Calculated properties

crystal & space group & system & theory & result \\
\hline
V$_2$AlN & P6$_3$/mmc & (11-20) surface, 5.7 Å film & PET-OMat-S (machine-learned potential) & surface energy 2.30 J/m2 \\
geikielite (magnesium metatitanate) & - & Cu dopant on a Ti site ($\mathrm{Cu_{Ti}}$), 25% Cu & PBEsol & net spin moment of the cell 1 μB; largest spin moment on one atom 0.429 μB \\